| crystal | symmetry | system | theory | remark | result |
|---|---|---|---|---|---|
| aqueous conversion of [NiF3(H2O)3]⁻ (octahedral, triplet) to [NiF3(H2O)2]⁻ (square pyramidal, triplet) | - | balancing H2O in the liquid state | LC-ωPBE-D3(BJ)/SMD//B3LYP-D4 with no outer waters | not checked against measurements | standard-state Gibbs free energy change (25 °C) -0.5 kJ/mol |
| zinc-blende InP | F-43m | C on In's site, neutral, 1 unpaired electron, C relaxed off the site, 1e20 defects/cm³, 300 K, relaxation-time approximation | HSE06 (partly with r2SCAN force constants) + T-matrix and Boltzmann transport | the same calculation in r2SCAN missed its lab check; leaves out scattering by the defect's spin or reorientation | frequency below which phonons carry 50% of the heat 0.97 THz; phonon mean free path at 50% cumulative thermal conductivity 590 nm |
| the reaction SiI3CH3* → CH3* + SiI3* on Cu(111) | - | - | harmonic transition-state theory on RPBE//rev-vdW-DF2 | the path may rise further; only an estimate, as no saddle converged; further bonds break past the saddle | log10 kb (s⁻¹ per site, unit coverages) at 300 °C 13.1; reactive sticking coefficient at 300 °C (log10) -10.8 |
| isolated Cd adatom on free-standing graphene containing a Stone-Wales defect | - | at the top of the penetration barrier | r2SCAN+rVV10 | the atom heals the defect | vertical distance from the sheet midplane 0.11 Å; q_Bader(Cd) 0.95 e; Hirshfeld atomic spin moment, Cd 0.00 μ_B; net spin magnetization 0 μ_B; r_min(Cd–C) 1.97 Å; energy penalty for distorting the sheet 8.74 eV |